rhodium (Fm-3m), freestanding 1.1-nm-thick (111)-oriented thin film, thickness: 5 atomic layers, top-side adsorbate: ordered F at 8 atoms/nm², temperature: 300 K, transport direction: [1-21] / r²SCAN (remark: not checked against measurements) / ballistic conductance per unit width G/W 21.1 G₀/nm / ballistic conductance per unit cross-sectional area 1.49 ×10¹⁵ S/m² / bulk-normalized ballistic conductance per area 0.644 / bulk-normalized conductivity (CRTA, same τ as bulk) 0.489
gas-phase dissociative electron attachment e⁻ + SiMe3F → SiMe3 + F⁻ / ωB97M-V//ωB97X-D3(BJ) (remark: not checked against measurements) / thermochemical threshold Eth(0 K) 3.59 eV
zinc-blende SiGe, complex of a B substitutional on Si and a vacant Si site (BSi–VSi), an ordered alloy, charge -1, spin 1, about Cs symmetry, nucleus: Si with 4 Ge at 2.40 to 2.42 Å, 4.44 Å from the atom with the most spin, mean of 2 alike / r²SCAN on HSE06 geometries / local spin population from Voronoi analysis 0.055 electrons
W_Co defect 0.1 Å beneath the Co/Si-terminated (100) surface of CoSi / RPBE on rescaled rev-vdW-DF2 geometries (remark: the same calculation in rev-vdW-DF2 missed its lab check on pure metals) / energy of segregation from the corresponding site 4.3 Å deep to this site (negative if favorable) -0.24 eV
silicon nitride (P63/m), structure type β-Si3N4, shear loading on (01-10) parallel to [0001], other σij = 0 / r²SCAN / min. Si-N distance at max. stress (neighbors defined at zero strain) 1.7 angstrom / d_max(Si–N) at peak stress over pairs that are neighbors at zero strain 1.81 angstrom
monoclinic zirconia, complex of the H interstitial and the O self-interstitial (H_{i}–O_{i}), minimum-energy configuration at every charge state / DD-r²SCAN (remark: not checked against measurements) / relaxation volume (charge state +1, electron reservoir at the VBM) 2.2 Å³ / ΔV_rel (q = +1, EF = EC) 2.5 Å³ / dΔE_f/dε for (001) in-plane biaxial strain (positive in tension), q = +1, εF = 0 at the VBM -43 meV/% / strain derivative of the defect formation energy under uniaxial tension along [100], charge state +1, Fermi level at the VBM 35 meV/%
hydrogen transfer from adsorbed C2H4 to the N-terminated ε-TaN(10-11) surface to form adsorbed CH2CH / rev-vdW-DF2 (remark: this method missed its lab check) / activation energy from the adsorbed reactant 0.74 eV / transition-state energy referenced to the vapour-phase reactant -1.32 eV
amorphous InGaZnO4 (cooled at 270 K/ps), In atom (bonded to 5 O at 2.04 to 2.41 Å), defect-free, quenched sample 6 / r²SCAN (remark: such values missed their lab check, which had only other elements; a learned potential made the glass) / ¹¹⁵In C_Q 238 MHz / electric field gradient asymmetry parameter 0.76
wurtzite GaN (P63mc), Al on Ga's site next to a vacancy of Ga, charge -3, atom: N with 1 Al at 1.79 Å and 2 Ga at 1.85 Å, 1.8 Å from the defect / PBEsol ΔSCF on r²SCAN geometries (remark: such values missed their lab check) / ΔEB(N 1s) relative to the perfect crystal -2.68 eV
polar orthorhombic (Pca21) HfO2 with Sr on 3.12% of the cation sites and compensating vacancies on 1.56% of the O sites, (111) film at -2% biaxial strain, one quasi-random Hf31SrO63 cell, uniform polarization reversal through the tetragonal structure / r²SCAN (remark: the same calculation in r2SCAN+rVV10 missed its lab check; the tetragonal structure is distorted; real films switch at far lower fields) / forward intrinsic coercive field (maximum-slope estimate from the switching path) 20.8 MV/cm / Ec,int from the path's maximum slope, backward direction 9.3 MV/cm
GaN (wurtzite), Sc content 50% of cation sites, (0001) film, εxx = εyy = +3%, single SQS cell (Ga24Sc24N48) / r²SCAN+rVV10 (remark: not checked against measurements) / a-axis lattice constant 3.484 angstrom / c 4.814 angstrom
gas-phase ion-pair formation e⁻ + BH(OtBu) → B(OtBu)⁺ (as loosely held pieces) + H⁻ + e⁻ / r²SCAN-D4//ωB97X-D3(BJ) (remark: not checked against measurements) / thermochemical threshold Eth(0 K) 9.69 eV
a-GaZnO (Ga:Zn = 1:5), Ga atom (bonded to 4 O; 3.93 Å from the defect) at an O vacancy holding one H (charge +1; as H on metal; the missing O was bonded to 2 Ga and 1 Zn; nearest metals Ga at 1.7 Å, Zn at 1.8 Å, Ga at 3.0 Å, Zn at 3.5 Å and Zn at 3.5 Å) / LAK on r²SCAN geometries (remark: such values missed their lab check; a learned potential made the glass; includes a lasting rearrangement of the glass) / ⁷¹Ga QCC (C_Q) 17.4 MHz
nickel cluster (n = 6) on a monolayer WSe2 support, best structure from the search, no reaction with the substrate / PBEsol (remark: the same calculation in r2SCAN+rVV10 missed its lab check) / Eb = [n E_adatom/slab − E_cluster/slab − (n − 1) E_slab]/n 0.17 eV / per-atom energy with the bulk metal as zero 1.90 eV / per-atom atomisation energy of the adsorbed cluster into gas-phase atoms, leaving the clean slab 3.56 eV
amorphous HfO2 surface at a coverage of 6.7 OH per nm², surface Hf atom (bonded to 6 O, and to Cl of the adsorbate; 3.2 Å below the adsorbate-free surface's top heavy atom) beside reacted SiCl4 (split into Cl3Si (on O) and Cl (on Hf)), adsorbed at an areal density of 0.84/nm² / PBEsol ΔSCF on r²SCAN+rVV10 geometries (remark: its lab check passed, but had no case like this; one small patch, and a learned potential made the glass; other products may be lower; less sure for a transition metal in a compound) / Hf 4f7/2 CLS relative to the substrate component 0.30 eV
Cu2O(100) model of the Cu native oxide, with 5.6 bridging OH sites per nm², reaction O-H* + SiMe3(NMe2) → O-SiMe3* + HNMe2 (SiMe3(NMe2) = (dimethylamino)trimethylsilane), surface cell area 1.43 nm², p = 10 Pa / transition-state theory on r²SCAN+rVV10 (remark: this method missed its lab check on sticking probabilities) / common logarithm of the net per-site reaction rate in s⁻¹ at 150 °C, competition from other reactions ignored -0.5 / common logarithm of the net per-site reaction rate in s⁻¹ at 250 °C, competition from other reactions ignored -0.8 / common logarithm of the net per-site reaction rate in s⁻¹ at 350 °C, competition from other reactions ignored -0.9 / common logarithm of the net per-site reaction rate in s⁻¹ at 450 °C, competition from other reactions ignored -1.0
amorphous Al2O3 surface at a coverage of 7.2 OH per nm², Br atom (bonded to Si; Br-Si 2.21 Å; one of 2 alike) of intact adsorbed SiBr4, adsorbed at an areal density of 0.90/nm² / r²SCAN ΔSCF on r²SCAN+rVV10 geometries (remark: not checked against measurements; one small patch, and a learned potential made the glass; the surface is metastable, as it has a lower form; at best metastable, as a reacted form is lower) / Br 3d5/2 BE shift (reference: Br attached to Si in SiBr4 vapor) -1.93 eV / Br 3d5/2 CLS in the initial-state approximation, relative to Br bonded to Si in isolated SiBr4 molecules -1.14 eV / Br 3d5/2 core-level shift minus its initial-state part, relative to Br bonded to Si in gas-phase SiBr4 -0.79 eV
gas-phase dissociative electron attachment e⁻ + IrCp(CNMe) → IrCp + CNMe⁻ (as loosely held pieces), CNMe: methyl isocyanide / PBE0-D3(BJ)//ωB97X-D3(BJ) (remark: not checked against measurements; a ground state's spin is unsure) / thermochemical threshold Eth(0 K) 3.42 eV
4H-silicon carbide (P63mc), Au substitutional on C (AuC), polytype 4H, h site of the C sublattice, defect charge +3 / r²SCAN / shortest Au–Si distance around Au (×3) 2.30 angstrom / stretching force constant between gold and each of its 3 nearest silicon atoms 11.4 eV/Å² / 4th shortest Au–Si interatomic distance 2.32 angstrom / Au–Si stretching force constant for the 4th nearest Si atom 10.6 eV/Å²
a-GaZnO (Ga:Zn = 2:1), O atom (neighbours Ga at 1.86 Å (which has 4 O), Ga at 1.86 Å (4 O), Ga at 1.99 Å (4 O); 2.73 Å from the defect) at an O vacancy (charge +1; the missing O was bonded to 2 Ga and 1 Zn; nearest metals Zn at 1.6 Å, Ga at 1.7 Å, Ga at 3.1 Å, Ga at 3.3 Å and Ga at 3.3 Å) / r²SCAN (remark: a learned potential made the glass; this form is never the stable one in HSE06) / s-orbital spin population in the atom's PAW sphere 0.013 electrons / p contribution to the atom's net spin in its projector augmented-wave (PAW) sphere 0.048 electrons
a-HfO2/a-In3GaZn2O8 stack, O atom (bonded to 1 H at 0.97 Å and 2 Hf at 2.18 to 2.25 Å; bonded to the added H; 1.2 Å into the amorphous HfO2 from the interface) at an O vacancy with added H (charge +3; 0.3 Å into the amorphous HfO2 from the interface) in a stack / HSE06 ΔSCF (remark: atoms' shifts narrowly missed their lab check; one small model of the interface; includes a wider rearrangement of the stack; atoms move off their sites; the passivant doesn't stay bonded at the defect; includes this model's interface dipole) / O 1s binding energy shift relative to the average inside the defect-free amorphous In3GaZn2O8 1.68 eV
dissociation of MoO(NH)(OH)Cl2* into MoO(OH)Cl2* and NH* on Mo/N-terminated β-Mo2N(001) / optB88-vdW//rev-vdW-DF2 (remark: this method puts whole depositions too far uphill) / reaction energy with each species adsorbed separately -0.77 eV
reaction Ru(acac)2(CO)2(g) + 3 AlH3(N(CH3)3)(g) → Ru(s) + 3 AlH2(acac)(g) + 3/2 N(CH3)3(g) + 3/2 HCN(g) + 4 H2(g), acac: acetylacetonate / ωB97M-V with measured sublimation enthalpies (remark: this method missed its lab check) / ΔH_rxn(298 K) -1.92 eV
amorphous 5:1:3 indium-gallium-zinc oxide, O atom (bonded to 2 In and 2 Zn; 3.85 Å from the defect) at interstitial H (charge +1; as a hydroxyl; nearest metals Zn at 2.2 Å, Ga at 2.4 Å, In at 2.5 Å, In at 2.8 Å and In at 2.9 Å) / LAK on r²SCAN geometries (remark: such values missed their lab check; a learned potential made the glass) / C_Q(¹⁷O) 1.91 MHz